Calculated properties

compound	theory	remark	hopping diffusion barrier in the easiest direction [eV]	hopping diffusion barrier in the second easiest direction [eV]
single Ge adatom on uncoated InP(110)	rev-vdW-DF2	the same calculation in r2SCAN+rVV10 missed its lab check on barriers; a lower route may have been missed	0.374	0.677